Zr5NbC5 [C2/m]
functional: r²SCAN
shear modulus μ: 146 GPa
elastic modulus: 357 GPa

tetragonal Mo2B [I4/mcm, No. 140]
functional: r²SCAN
shear modulus μ: 159 GPa
elastic modulus: 406 GPa

rhombohedral Mg7Mn5V4O16 [R3m, No. 160]
functional: r2SCAN+U
shear modulus μ: 97 GPa
elastic modulus: 244 GPa

monoclinic TlIn3S5 [C2/m, No. 12]
functional: r²SCAN
shear modulus μ: 17 GPa
elastic modulus: 44 GPa

cubic GaGe14Sb [F-43m, No. 216]
functional: r²SCAN
shear modulus μ: 49 GPa
elastic modulus: 117 GPa

orthorhombic HfCrP [Pnma, No. 62]
functional: r²SCAN
shear modulus μ: 114 GPa
elastic modulus: 276 GPa

orthorhombic KP [P212121, No. 19]
functional: r2SCAN+rVV10
shear modulus μ: 12 GPa
elastic modulus: 30 GPa

Ca3IrO6 [P21/c]
functional: r²SCAN
shear modulus μ: 62 GPa
elastic modulus: 160 GPa

tetragonal BeHgGe2As4 [I-42m, No. 121]
functional: r²SCAN
shear modulus μ: 42 GPa
elastic modulus: 104 GPa

CuSi2O5 [P2/m]
functional: r2SCAN+U+rVV10
shear modulus μ: 38 GPa
elastic modulus: 94 GPa

Ni3CuCd4Zn4 [Pm]
functional: r2SCAN+rVV10
shear modulus μ: 51 GPa
elastic modulus: 134 GPa

GaAlO2 [R-3m]
functional: r²SCAN
shear modulus μ: 134 GPa
elastic modulus: 320 GPa

monoclinic V5CrGa3N3 [C2/m, No. 12]
functional: r²SCAN
shear modulus μ: 113 GPa
elastic modulus: 274 GPa

Cu3FeSc4O9 [P-6m2]
functional: r2SCAN+U
shear modulus μ: 49 GPa
elastic modulus: 134 GPa

tetragonal TaVNi4 [P4/mmm, No. 123]
functional: r²SCAN
shear modulus μ: 75 GPa
elastic modulus: 203 GPa

hexagonal La2BeAlGeSi [P63mc, No. 186]
functional: r²SCAN
shear modulus μ: 63.1 GPa
elastic modulus: 150 GPa

monoclinic LaCF [C2/m, No. 12]
functional: r2SCAN+rVV10
shear modulus μ: 43 GPa
elastic modulus: 112 GPa

trigonal AuIn2Bi [P-3m1, No. 164]
functional: r2SCAN+rVV10
shear modulus μ: 15 GPa
elastic modulus: 43 GPa

orthorhombic PtGeTe [Pca21, No. 29]
functional: r2SCAN+rVV10
shear modulus μ: 74 GPa
elastic modulus: 186 GPa

MnFeSi2 [P21]
functional: r²SCAN
shear modulus μ: 119 GPa
elastic modulus: 295 GPa

monoclinic TaVS6 [Pm, No. 6]
functional: r²SCAN
shear modulus μ: 23 GPa
elastic modulus: 58 GPa

tetragonal Tl2CuFeGa2Te6 [P-4m2, No. 115]
functional: r2SCAN+rVV10
shear modulus μ: 15 GPa
elastic modulus: 40 GPa

rhombohedral Sr3V2O8 [R-3m, No. 166]
functional: r²SCAN
shear modulus μ: 39 GPa
elastic modulus: 102 GPa

scheelite-type ScPO4
functional: r²SCAN
shear modulus μ: 84 GPa
elastic modulus: 219 GPa